Simulation summary

CrMn2Si (110) surface in #225, 9.8 Å thick film
functional: r2SCAN meta-GGA
remark: doubtful: it includes the strain energy of another functional's geometry
surface energy: 1.95 J/m2

Sc3Cu (010) surface in #71, 9.5 Å thick film
functional: DFT-LDA
remark: doubtful: it includes the strain energy of another functional's geometry
surface energy: 1.29 J/m2

NbPd2Al3 (101) surface in #123, 11.3 Å thick film
functional: r2SCAN meta-GGA
surface energy: 1.90 J/m2

WSb2S (110) surface in #12, 12.5 Å thick film
functional: r2SCAN+SOC
remark: doubtful: it includes the strain energy of another functional's geometry
surface energy: 0.86 J/m2